Computed values

When interstitial H in the near-interface region of the Al2O3/Al0.25Ga0.75N(0001) system (5.0 Å into the Al0.25Ga0.75N from interface 2, the N face, (000-1), of Al0.25Ga0.75N against Al2O3, bonded to 1 N at charge +1, bonded to 1 Al + 2 Ga at charge -1) is calculated with HSE06 hybrid DFT (remark: one site in one model; shallow levels aren't counted), the stable charge with the Fermi level at the VBM of Al0.25Ga0.75N is 1 e and the stable charge with the Fermi level at the CBM of Al0.25Ga0.75N is -1 e.